Computed values

3C-silicon carbide (F$\bar{4}$3m, no. 216), point defect Mn$_{i}$, charge +2, 5 unpaired electrons by r2SCAN → on-site IFC of Mn (isotropic) 24.8 eV/Å²